Calculated properties

Crystal  Space group  Case  Theory  Remark  Surface energy [J/m²]
calcium gold antimonide (CaAuSb)  P63mc, No. 186  (11-20) surface, 9.3 Å thick  rVV10  doubtful: it includes the strain energy of another functional's geometry  0.83